DFT results

r2SCAN run on YSbO4 [P-1] finished: elastic modulus c11 = 317 GPa, elastic modulus c12 = 97.5 GPa, elastic modulus c13 = 111 GPa, elastic modulus c22 = 311 GPa, elastic modulus c23 = 85.5 GPa, elastic modulus c33 = 257 GPa
r2SCAN run on monoclinic Co3Ni2Pt4 [C2/m] finished: resistivity × MFP, worst axis = 12.2 ×10⁻¹⁶ Ω m², spin polarization P of the electric current = 55 %
r2SCAN run on Zr2NiZn6 [P-3m1] finished: R at λ = 450 nm = 55 %, R at λ = 550 nm = 56 %, R at λ = 633 nm = 55 %, R at λ = 650 nm = 55 %
r2SCAN run on orthorhombic Ba6AuZn5 [Cmmm] finished: R at λ = 450 nm = 63 %, R at λ = 550 nm = 56 %, R at λ = 633 nm = 47 %, R at λ = 650 nm = 47 %
r²SCAN+rVV10 run on monoclinic HgZnSe2 [Cm] finished: elastic modulus c11 = 97.4 GPa, elastic modulus c12 = 37.0 GPa, elastic modulus c13 = 45.6 GPa, elastic modulus c22 = 88.8 GPa, elastic modulus c23 = 49.5 GPa, elastic modulus c33 = 88.5 GPa
HSE06 run on tetragonal Cs3PdF5 [P4/mbm] finished: calculated energy band gap = 4.71 eV
r2SCAN run on full-Heusler Co2ZrGa finished: number of electrons in occupied 3d states per Co atom = 7.8, centre of gravity of the occupied Co 3d states with respect to the Fermi energy = -2.24 eV, number of electrons in occupied 4d states per Zr atom = 3.3, centre of gravity of the occupied Zr 4d states with respect to the Fermi energy = -2.79 eV, number of electrons in occupied 4s states per Ga atom = 1.2, centre of gravity of the occupied Ga 4s states with respect to the Fermi energy = -7.55 eV
r2SCAN run on AgPbF6 [P-1] finished: highest spin moment in any atom-centred sphere = 0.59 Bohr magnetons